First-principles data

We ran r2SCAN on Ca2FeIr4Ge3 (No. 115) and found that its log moment slope with log volume is 0.61 and its hydrostatic bulk modulus is 150 GPa.

We ran r2SCAN on TiV5Cr6 (No. 71) and found that its log moment slope with log volume is 3.10 and its hydrostatic bulk modulus is 124 GPa.

We ran r2SCAN+U on MgCo2(PO4)2F2 (No. 2) and found that its log moment slope with log volume is 0.00 and its hydrostatic bulk modulus is 92.1 GPa.

When Ni2Pt3Zn (P4/mmm) is calculated with r2SCAN, the log moment slope with log volume is 1.00 and the hydrostatic bulk modulus is 217 GPa.

We ran r2SCAN on La2FeB10 (No. 55) and found that its log moment slope with log volume is 2.38 and its hydrostatic bulk modulus is 183 GPa.

We ran r2SCAN on Ni12Ga3As (No. 123) and found that its log moment slope with log volume is 1.73 and its hydrostatic bulk modulus is 204 GPa.

When Zr2Mn5B4 (Fmmm) is calculated with r2SCAN, the log moment slope with log volume is 2.48 and the hydrostatic bulk modulus is 161 GPa.

When Ti2Pd2Sn (No. 166) is calculated with r2SCAN, the log moment slope with log volume is 0.65 and the hydrostatic bulk modulus is 146 GPa.

When Y7Te2 (No. 62) is calculated with r2SCAN+rVV10, the log moment slope with log volume is 1.35 and the hydrostatic bulk modulus is 46.0 GPa.

When Ti5GeSi2 (No. 140) is calculated with r2SCAN, the log moment slope with log volume is 3.15 and the hydrostatic bulk modulus is 136 GPa.

We ran r2SCAN on Ti3Pd2 (P4/mmm) and found that its log moment slope with log volume is 1.57 and its hydrostatic bulk modulus is 151 GPa.

We ran r2SCAN on LaCoP2 (No. 129) and found that its log moment slope with log volume is 4.99 and its hydrostatic bulk modulus is 103 GPa.

We ran r2SCAN+rVV10 on La4GeP2 (Cmcm) and found that its log moment slope with log volume is 1.30 and its hydrostatic bulk modulus is 59.6 GPa.

We ran r2SCAN on Ag2NiMn2S6 (No. 12) and found that its log moment slope with log volume is 0.23 and its hydrostatic bulk modulus is 34.7 GPa.

We ran r2SCAN on ScZr4Zn (P4/mmm) and found that its log moment slope with log volume is 1.67 and its hydrostatic bulk modulus is 85.8 GPa.

When Cr3CN (No. 63) is calculated with r2SCAN, the log moment slope with log volume is 2.16 and the hydrostatic bulk modulus is 180 GPa.